1. fifth transition state in the aqueous cleavage of the Ge-O bond of Ge(OH)3-OSiH3 (a cluster model of SiGe's oxide) by oxalic acid, 3 further explicit waters, etchant at 1 mol/L, associative path; at this point: H transfer: ωB97M-V/SMD//B3LYP-D4 Ge-O WBO (bond to leaving group) 0.47, IAO partial charge of the central Ge 1.70 e, intrinsic atomic orbital (IAO) charge of the departing oxygen -0.88 e
2. third intermediate in the aqueous cleavage of the Ge-O bond of Ge(OH)F2-OSiH3 (a cluster model of SiGe's oxide) by HF with H3O⁺, 3 further explicit waters, etchant at 1 mol/L, its parts already together, associative path; at this point: adduct: ωB97M-V/SMD//B3LYP-D4 Ge-O WBO (bond to leaving group) 0.41, IAO partial charge of the central Ge 1.84 e, intrinsic atomic orbital (IAO) charge of the departing oxygen -0.81 e
3. first intermediate in the aqueous cleavage of the Ge-O bond of Ge(OH)3-OSiH3 (a cluster model of SiGe's oxide) by HF, 1 further explicit water, etchant at 1 mol/L, associative path; at this point: adduct: ωB97M-V/SMD//B3LYP-D4 (remark: a structure keeps a stray imaginary mode) Ge-O WBO (bond to leaving group) 0.70, IAO partial charge of the central Ge 1.78 e, intrinsic atomic orbital (IAO) charge of the departing oxygen -0.99 e, Wiberg bond order of the new Ge–F bond 0.51
4. third transition state in the aqueous cleavage of the Ge-O bond of Ge(OH)3-OSiH3 (a cluster model of SiGe's oxide) by H3PO4, 4 further explicit waters, etchant at 1 mol/L, associative path; at this point: Ge-O breaks: ωB97M-V/SMD//B3LYP-D4 Ge-O WBO (bond to leaving group) 0.17, IAO partial charge of the central Ge 1.77 e, intrinsic atomic orbital (IAO) charge of the departing oxygen -0.89 e
5. the third transition state in the aqueous cleavage of the Ge-O bond of Ge(OGeH3)(OH)2-OGeH3 (a cluster model of GeO2) by HF2⁻, 3 further explicit waters, etchant at 1 mol/L, associative path; at this point: Ge-O breaks: ωB97M-V/SMD//B3LYP-D4 Ge-O WBO (bond to leaving group) 0.09, IAO partial charge of the central Ge 1.79 e, intrinsic atomic orbital (IAO) charge of the departing oxygen -0.86 e
6. intermediate in the aqueous cleavage of the Ge-O bond of Ge(OH)3-OSiH3 (a cluster model of SiGe's oxide) by HF2⁻, no further explicit waters, etchant at 1 mol/L, associative path; at this point: adduct: ωB97M-V/SMD//B3LYP-D4 Ge-O WBO (bond to leaving group) 0.68, IAO partial charge of the central Ge 1.76 e, intrinsic atomic orbital (IAO) charge of the departing oxygen -0.99 e, Wiberg bond order of the new Ge–F bond 0.45
7. second intermediate of the Ge(OH)–OGeOH cluster (modelling GeO) during acid hydrolysis of its Ge–O bond with H3O⁺ in water, 3 further explicit waters, etchant at 1 mol/L, associative path; at this point: adduct: ωB97M-V/SMD//B3LYP-D4 Ge-O WBO (bond to leaving group) 0.49, IAO partial charge of the central Ge 0.92 e, intrinsic atomic orbital (IAO) charge of the departing oxygen -0.76 e
8. the third transition state in the aqueous cleavage of the Ge-O bond of Ge(OH)F2-OSiH3 (a cluster model of SiGe's oxide) by water, 3 further explicit waters, in pure water, associative path; at this point: 2 H transfers: ωB97M-V/SMD//B3LYP-D4 Ge-O WBO (bond to leaving group) 0.56, IAO partial charge of the central Ge 1.76 e, intrinsic atomic orbital (IAO) charge of the departing oxygen -0.96 e
9. 2nd TS of Ge-O scission in GeO2 wet etching (etchant H3PO4, water solvent, cluster model Ge(OH)3-OGe(OH)3), 1 further explicit water, etchant at 1 mol/L, associative path; at this point: H transfer: ωB97M-V/SMD//B3LYP-D4 Ge-O WBO (bond to leaving group) 0.71, IAO partial charge of the central Ge 1.76 e, intrinsic atomic orbital (IAO) charge of the departing oxygen -0.93 e
10. initial intermediate of water attack on the Ge-O bond in Ge(OH)-OGeOH, a cluster model for GeO, in aqueous solution, 3 further explicit waters, in pure water, associative path; at this point: adduct: ωB97M-V/SMD//B3LYP-D4 Ge-O WBO (bond to leaving group) 0.72, IAO partial charge of the central Ge 0.84 e, intrinsic atomic orbital (IAO) charge of the departing oxygen -0.90 e